PBEsol, from the elastic constants run on La4Ac2O6Te3 [I4/mmm] finished: polycrystalline longitudinal sound velocity = 4.01 km/s, shear-wave speed in the polycrystal = 2.20 km/s, elastic Debye temperature = 254 K
r²SCAN, from the elastic constants run on YZnPS [P3m1] finished: polycrystalline longitudinal sound velocity = 5.71 km/s, shear-wave speed in the polycrystal = 3.21 km/s, elastic Debye temperature = 379 K
r²SCAN, from the elastic constants run on Ba3SrB8S16 [P422] finished: polycrystalline longitudinal sound velocity = 5.01 km/s, shear-wave speed in the polycrystal = 2.80 km/s, elastic Debye temperature = 324 K
r²SCAN, from the elastic constants run on CaZnF4 [I41/a] finished: polycrystalline longitudinal sound velocity = 5.05 km/s, shear-wave speed in the polycrystal = 2.11 km/s, elastic Debye temperature = 295 K
r²SCAN, from the elastic constants run on BaInPF [R-3m] finished: polycrystalline longitudinal sound velocity = 4.38 km/s, shear-wave speed in the polycrystal = 2.48 km/s, elastic Debye temperature = 279 K
r²SCAN, from the elastic constants run on ytterbium titanium nitride YbTiN2 [R-3m] finished: polycrystalline longitudinal sound velocity = 6.88 km/s, shear-wave speed in the polycrystal = 4.20 km/s, elastic Debye temperature = 615 K
r²SCAN, from the elastic constants run on strontium phosphide SrP5 [P2_1/m] finished: polycrystalline longitudinal sound velocity = 4.79 km/s, shear-wave speed in the polycrystal = 2.77 km/s, elastic Debye temperature = 308 K
r²SCAN, from the elastic constants run on ZrGeO4 [I4_1/amd] finished: polycrystalline longitudinal sound velocity = 7.87 km/s, shear-wave speed in the polycrystal = 4.08 km/s, elastic Debye temperature = 590 K
r²SCAN, from the elastic constants run on double perovskite Ba2ScNbO6 [Fm-3m] finished: polycrystalline longitudinal sound velocity = 6.98 km/s, shear-wave speed in the polycrystal = 4.08 km/s, elastic Debye temperature = 559 K
r²SCAN, from the elastic constants run on Ti2CH [P3m1] finished: polycrystalline longitudinal sound velocity = 8.50 km/s, shear-wave speed in the polycrystal = 4.98 km/s, elastic Debye temperature = 745 K
r²SCAN, from the elastic constants run on neodymium silver telluride NdAgTe2 [P2_12_12] finished: polycrystalline longitudinal sound velocity = 3.20 km/s, shear-wave speed in the polycrystal = 1.69 km/s, elastic Debye temperature = 176 K
r²SCAN, from the elastic constants run on cesium thorium oxide Cs2ThO3 [C2/m] finished: polycrystalline longitudinal sound velocity = 3.68 km/s, shear-wave speed in the polycrystal = 1.81 km/s, elastic Debye temperature = 207 K
r²SCAN, from the elastic constants run on Y2ZnN2S [R-3m] finished: polycrystalline longitudinal sound velocity = 5.97 km/s, shear-wave speed in the polycrystal = 3.00 km/s, elastic Debye temperature = 373 K
r²SCAN, from the elastic constants run on La-Pt-Cd compound LaPtCd [P-62m] finished: polycrystalline longitudinal sound velocity = 3.49 km/s, shear-wave speed in the polycrystal = 1.65 km/s, elastic Debye temperature = 192 K
r²SCAN+rVV10, from the elastic constants run on Ti5ZnBi3 [P63/mcm] finished: polycrystalline longitudinal sound velocity = 4.70 km/s, shear-wave speed in the polycrystal = 2.70 km/s, elastic Debye temperature = 336 K
r²SCAN, from the elastic constants run on CaSc2S4 [C2/m] finished: polycrystalline longitudinal sound velocity = 5.84 km/s, shear-wave speed in the polycrystal = 3.46 km/s, elastic Debye temperature = 396 K
r²SCAN, from the elastic constants run on zinc gallium tantalum nitride Zn2GaTaN4 [I-42m] finished: polycrystalline longitudinal sound velocity = 6.04 km/s, shear-wave speed in the polycrystal = 3.13 km/s, elastic Debye temperature = 450 K
r²SCAN+U, from the elastic constants run on manganese fluoride MnF4 [I-42d] finished: polycrystalline longitudinal sound velocity = 1.75 km/s, shear-wave speed in the polycrystal = 1.23 km/s, elastic Debye temperature = 142 K
r²SCAN, from the elastic constants run on KCuO2 [Cmcm] finished: polycrystalline longitudinal sound velocity = 4.53 km/s, shear-wave speed in the polycrystal = 2.43 km/s, elastic Debye temperature = 269 K
r²SCAN, from the elastic constants run on Ti7Fe16AlSi8 [Fm-3m] finished: polycrystalline longitudinal sound velocity = 8.25 km/s, shear-wave speed in the polycrystal = 4.86 km/s, elastic Debye temperature = 718 K
r²SCAN, from the elastic constants run on ZnBeB2O5 [P2_1/c] finished: polycrystalline longitudinal sound velocity = 7.04 km/s, shear-wave speed in the polycrystal = 4.18 km/s, elastic Debye temperature = 638 K
r²SCAN, from the elastic constants run on NaLi2Br3 [P-3m1] finished: polycrystalline longitudinal sound velocity = 3.70 km/s, shear-wave speed in the polycrystal = 2.15 km/s, elastic Debye temperature = 251 K
r²SCAN+U, from the elastic constants run on sodium cobalt gold oxide NaCo2AuO4 [P-6m2] finished: polycrystalline longitudinal sound velocity = 5.97 km/s, shear-wave speed in the polycrystal = 3.20 km/s, elastic Debye temperature = 483 K
r²SCAN, from the elastic constants run on rubidium strontium bismuth oxide RbSrBiO3 [P6_3] finished: polycrystalline longitudinal sound velocity = 3.68 km/s, shear-wave speed in the polycrystal = 2.10 km/s, elastic Debye temperature = 249 K